Simulation summary

When gaseous GaBr3(py) (name: tribromo(pyridine)gallium) is calculated with ωB97M-V//ωB97X-D3(BJ), the Br 4p share of the orbital emptied by vertical ionization is 100 % and the root-mean-square radius of the orbital emptied by vertical ionization is 2.4 Å.

When one Mo-for-Al substitution 2.8 Å deep in RuAl(100) with Al termination is calculated with RPBE on rescaled rev-vdW-DF2 geometries (remark: the same calculation in rev-vdW-DF2 missed its lab check on pure metals), the substitution energy (Mo taken from solid Mo, Al returned to solid Al) is 0.83 eV and the segregation energy (from the like site 5.8 Å deep, negative if this site is favored) is 0.25 eV.

We ran LAK on r²SCAN geometries on an O atom (bonded to 2 In and 1 Zn; 3.45 Å from the defect) at interstitial H (charge +1; as a hydroxyl; nearest metals In at 2.5 Å, Ga at 2.7 Å, In at 2.7 Å, In at 2.9 Å and Ga at 2.9 Å) in amorphous In-Ga-Zn oxide (In:Ga:Zn = 2:1:2) (remark: such values missed their lab check; a learned potential made the glass) and found that its quadrupole coupling C_Q of ¹⁷O is -4.44 MHz.

When the reaction O-H* + HfI4 → O-HfI3* + HI at a full inhibitor layer of trimethoxy(propyl)silane (bound by Si(nPr)(OMe)3 + H* → SiC5H13O2* + CH4O; 2.5 per nm²) on non-crystalline HfO2 with 6.7 surface OH groups per square nanometer (surface cell area 1.19 nm², p = 10 Pa) is calculated with transition-state theory on ωB97M-V//r²SCAN+rVV10 (remark: not checked against measurements; one patch of a glass that a learned potential made; the separated products may be too high; with estimated vibrations), the Arrhenius activation energy of desorption of the gaseous product (250 °C) is 0.34 eV and the log10 of the rate constant of desorption of the gaseous product in s⁻¹ (250 °C) is 12.2.

When the gas-phase reaction SbH2(OtBu) → SbH2 + OtBu is calculated with a collision-limit estimate on ωB97M-V//PBE0-D3(BJ) (remark: not checked against measurements), the log10 of an upper bound on the high-pressure rate constant in s⁻¹ (200 °C) is -10.8, the log10 of an upper bound on the high-pressure rate constant in s⁻¹ (300 °C) is -5.7 and the log10 of an upper bound on the high-pressure rate constant in s⁻¹ (400 °C) is -2.1.

When a surface Co atom (bonded to 7 Si, and to C of the adsorbate; 0.3 Å below the adsorbate-free surface's top heavy atom) beside intact adsorbed CO on adsorbate-free CoSi2(111) cut to expose an intact Si-Co-Si sandwich layer (coverage 0.91 × 10¹⁴ cm⁻²) is calculated with r²SCAN ΔSCF on r²SCAN+rVV10 geometries (remark: its lab check passed, but had no case like this), the core-level Co 2p3/2 binding-energy shift (relative to the substrate's own line) is 0.49 eV, the initial-state part of the Co 2p3/2 shift (relative to the substrate's own line) is 0.59 eV and the final-state (screening) part of the Co 2p3/2 shift (relative to the substrate's own line) is -0.10 eV.

We ran r²SCAN+rVV10 on one Na atom on defect-free freestanding single-layer 1H-WS2 (remark: this method missed its lab check) and found that its binding energy (at its deepest site, against the free atom, positive if bound) is 1.05 eV, its energy relative to the free atom (at the transition state for passing through) is 7.82 eV, its energy relative to bulk Na (at its deepest site) is 0.09 eV and its energy relative to bulk Na (at the transition state for passing through) is 8.96 eV.

When a Hf atom (bonded to 4 Br, and to 2 N of the surface) of intact adsorbed HfBr4 on a-Si3N4 with 4.3 NH2/nm² and 4.3 NH/nm² (coverage 0.86 × 10¹⁴ cm⁻²) is calculated with PBEsol ΔSCF on r²SCAN+rVV10 geometries (remark: not checked against measurements; one small patch, and a learned potential made the glass; the surface is metastable, as it has a lower form; at best metastable, as a reacted form is lower; less sure, as electrons probably drifted into a level that the hole pulls down; less sure for a transition metal in a compound), the core-level Hf 4f7/2 binding-energy shift (relative to Hf bonded to 4 Br in gaseous HfBr4) is -2.80 eV.